Computed values

FeIrAl2 (I4/mmm) was studied in r²SCAN, where its calculated band gap equals 0.0 eV.
the sodium manganese vanadium selenide Na2MnV2Se6 (C2/m, monoclinic) was studied in HSE, where its calculated band gap equals 0.0 eV.
the cesium zinc uranium selenide CsZnUSe3 (Cmcm, orthorhombic) was studied in HSE, where its calculated band gap equals 1.3 eV.
Within HSE, the calcium indium bismuth antimonide Ca2InBiSb (P21/m, monoclinic) is found to have a calculated band gap of 0.0 eV.
YPS4 (P21/c, monoclinic) was studied in HSE, where its calculated band gap equals 3.2 eV.
Within r²SCAN+rVV10, Cs5Am2S4AtCl8 (Immm) is found to have a calculated band gap of 0.6 eV.
Within HSE, La2MnN3 (P1) is found to have a calculated band gap of 0.0 eV.
Ba3SrRhO6 (R-3c) was studied in HSE, where its calculated band gap equals 1.4 eV.